First-principles data

Compound; Symmetry; System; Functional; Result
SrIr2In2; #129; -; HSEsol; calculated band gap 0.00 eV
L12 MnPt3; -; cobalt on the manganese site, 25% Co; TASK; "density of states within about 0.4 eV of the Fermi level 0.703 states/eV per atom; spin polarisation near the Fermi level -6.87 %; net spin moment of the cell 17.96 μB; largest spin moment on one atom 4.218 μB"